Computed values

Calculations on CeSiO4 [I41/amd] with HSE06 hybrid DFT yield a net magnetic moment of 0.00 μB/atom.

Calculations on a (103)-oriented surface of tetragonal MgCdZn<sub>2</sub>Se<sub>4</sub> [I-42m] with r²SCAN+rVV10 yield a surface energy of 0.67 J/m2.